Q: What does r2SCAN with spin–orbit coupling give for CdHgCs2F6 in Fm-3m?
A: The spin splitting ΔE_VB is 0.00 meV, the valence-band spin-splitting constant is 0.00 eV Å, the conduction-band spin splitting is 0.00 meV and the conduction-band spin-splitting coefficient α is 0.00 eV Å.

Q: What does r2SCAN with spin–orbit coupling give for C30H20Cd3N14S12 in P-1?
A: The spin splitting ΔE_VB is 0.00 meV, the valence-band spin-splitting constant is 0.00 eV Å, the conduction-band spin splitting is 0.00 meV and the conduction-band spin-splitting coefficient α is 0.00 eV Å.

Q: What does r2SCAN with spin–orbit coupling give for FrHTe in Amm2?
A: The spin splitting ΔE_VB is 13 meV, the valence-band spin-splitting constant is 0.13 eV Å and the conduction-band spin splitting is 9 meV.

Task: estimate the r2SCAN with spin–orbit coupling result for Ti3MgLa2Sr2O12 in P21/c.
Answer: spin splitting ΔE_VB 0.00 meV, valence-band spin-splitting constant 0.00 eV Å, conduction-band spin splitting 0.00 meV and conduction-band spin-splitting coefficient α 0.00 eV Å